First-principles data

formula & symmetry & system & theory & substitution energy [eV] \\
\hline
bixbyite In₂O₃ & Ia3̄, No. 206 & indium-site manganese (Mn_In) (site 1 of 2), sublattice concentration 1/16 & r2SCAN+rVV10 & -0.1 \\